Within GGA-PBEsol, LN in Cc (at a pressure of 12 GPa) is found to have a relative enthalpy ΔH vs. the R-3c polymorph of -39.22 meV per atom.

Within GGA-PBEsol, yttrium orthoaluminate in Imma (at a pressure of 2 GPa) is found to have a relative enthalpy ΔH vs. the R-3c polymorph of -1.87 meV per atom.